[PBEsol on HSE06 geometries] 4H-silicon carbide, defect pair of arsenic incorporated on the silicon sublattice and beryllium incorporated on the silicon sublattice (As_Si–Be_Si), 4H, charge state 0, spin 1/2, hk configuration on the Si sublattice, near-C1 symmetry: net spin on all the As atoms = 0.00 electrons, net spin on all the Be atoms = 0.05 electrons, net spin on all the C atoms = 0.87 electrons, net spin on all the Si atoms = 0.07 electrons